With r2SCAN, we obtain for a neutral Zn vacancy (site 1 of 3) in tetragonal Zn11Ca [I4_1/amd] (24-atom cell, Ca-rich) a formation enthalpy of 0.5 eV.

With r²SCAN+D3(BJ)-ATM, we obtain for neutral interstitial vanadium in trigonal VInBaF6 [P3m1] (27-atom cell, from the pure elements) a formation enthalpy of 0.5 eV.

Calculations on a neutral Sn interstitial in BaCuSn [P63/mmc] (24-atom cell, from the pure elements) with rev-vdW-DF2 (remark: doubtful: it includes the strain energy of another functional's geometry) yield a formation enthalpy of -0.2 eV.

With r²SCAN+SOC, we obtain for a neutral Sc vacancy (next to 2 As and 4 Te) in monoclinic Sc4AsTe4 [C2/m] (27-atom cell, from the pure elements) (remark: doubtful: it includes the strain energy of another functional's geometry) a formation enthalpy of 2.8 eV.

Calculations on a neutral Ge vacancy (next to 2 C) in Ge2C [P21] (24-atom cell, Ge-rich) with r2SCAN yield a formation enthalpy of 1.5 eV.

Calculations on a neutral Rh vacancy in RhPtNiAl3 [P4mm] (24-atom cell, from the pure elements) with r2SCAN (remark: doubtful) yield a formation enthalpy of 2.3 eV.

Calculations on a neutral Fe interstitial in Fr2NaFeCl6 [Fm-3m] (30-atom cell, from the pure elements) with PBEsol (remark: doubtful: the cell isn't fully relaxed) yield a formation enthalpy of 1.5 eV.

With LDA, we obtain for a neutral Cd vacancy (next to 4 Te) in monoclinic Hg3Cd3S2Te4 [Pm] (24-atom cell, from the pure elements) (remark: doubtful: it includes the strain energy of another functional's geometry) a formation enthalpy of 2.2 eV.

Calculations on a neutral Zr vacancy in cubic Rh2MnZr [Fm-3m] (32-atom cell, from the pure elements) with r²SCAN+rVV10 yield a formation enthalpy of 3.9 eV.

Calculations on a neutral Ru vacancy (next to 12 Ru) in Ru2Rh [P-3m1] (54-atom cell, Rh-rich) with PBEsol (remark: doubtful) yield a formation enthalpy of 2.9 eV.

Calculations on neutral interstitial Ir in tetragonal Sn4AgIr3Ba2 [P-4m2] (30-atom cell, from the pure elements) with HSE06 (remark: doubtful: it includes the strain energy of another functional's geometry) yield a formation enthalpy of 1.1 eV.

With r2SCAN, we obtain for neutral interstitial Cl in trigonal ThCs2Cl6 [P-3m1] (27-atom cell, from the pure elements) a formation enthalpy of 1.3 eV.

Calculations on neutral interstitial vanadium in trigonal VHf2Ba3O9 [P-3m1] (30-atom cell, from the pure elements) with LDA (remark: doubtful: it includes the strain energy of another functional's geometry) yield a formation enthalpy of 3.8 eV.

With MS0, we obtain for a neutral P interstitial in PdMoP2 [P63/mmc] (32-atom cell, from the pure elements) (remark: doubtful: it includes the strain energy of another functional's geometry) a formation enthalpy of 2.7 eV.

With PET-OMAD-S (machine-learned potential), we obtain for a neutral Ca vacancy in cubic CaB12Sn [Fm-3m] (56-atom cell, from the pure elements) a formation enthalpy of 4.2 eV.

Calculations on a neutral Pd-on-Bi antisite defect in monoclinic BiAg2Pd5 [C2/m] (32-atom cell, from the pure elements) with SCAN (remark: doubtful: it includes the strain energy of another functional's geometry) yield a formation enthalpy of 0.9 eV.

With PBEsol, we obtain for a neutral Pd vacancy (site 2 of 5) in MgVPd14 [P4/mmm] (32-atom cell, from the pure elements) a formation enthalpy of 1.3 eV.

Calculations on a neutral Al-on-Zn antisite defect (site 1 of 3) in tetragonal AlZn4Sr2Ge3 [P-4m2] (30-atom cell, from the pure elements) with HSE06 (remark: doubtful: it includes the strain energy of another functional's geometry) yield a formation enthalpy of 0.0 eV.

Calculations on a neutral Cu-on-Al antisite defect (next to 6 Al, 3 Cu and 3 Ni) in trigonal Al3CuNi [P3m1] (30-atom cell, from the pure elements) with r2SCAN yield a formation enthalpy of 0.7 eV.

With HSE06, we obtain for a neutral Ta vacancy in TaZnAl2 [P4/mmm] (32-atom cell, from the pure elements) (remark: doubtful: it includes the strain energy of another functional's geometry) a formation enthalpy of -0.4 eV.

Calculations on neutral interstitial Cu in cubic Cr4GaCuS8 [F-43m] (28-atom cell, from the pure elements) with HSE06 (remark: not the ground state; doubtful: it includes the strain energy of another functional's geometry) yield a formation enthalpy of 1.8 eV.

Calculations on a neutral Ge-on-Co antisite in Co2GaGe [Fm-3m] (32-atom cell, from the pure elements) with PBEsol (remark: doubtful) yield a formation enthalpy of 2.9 eV.

With r2SCAN, we obtain for a neutral Au-on-Ag antisite defect (site 2 of 2) in tetragonal Ag3Au12Pd [P4/mmm] (32-atom cell, from the pure elements) a formation enthalpy of 0.2 eV.

Calculations on a neutral Pt vacancy in monoclinic SnPtSc2 [P2_1/m] (32-atom cell, from the pure elements) with HSE06 (remark: doubtful: it includes the strain energy of another functional's geometry) yield a formation enthalpy of 3.8 eV.